First-principles data

Within HSE06, a (001) film of TaPt2 (about 10 Å thick, with Ni for the outermost Pt) is found to have a density of states within about 0.2 eV of the Fermi level of 0.483 states/eV per atom. The (0 0 1) surface plane of Hf$_{6}$Fe$_{5}$Ni (space group Immm, orthorhombic) (thickness t = 19.8 Å) was studied in PBEsol, where its density of states within about 0.2 eV of the Fermi level equals 0.767 states/eV per atom.